[DD-PBE0 on HSE06 geometries] diamond cubic elemental silicon (space group Fd-3m, cubic), F–vacancy complex (F_i–v_Si), charge 0, spin 1/2, about Cs symmetry, nucleus: Si with 3 Si at 2.32 to 2.33 Å, with the most spin: net spin on the atom (in its Voronoi cell) = 0.503 electrons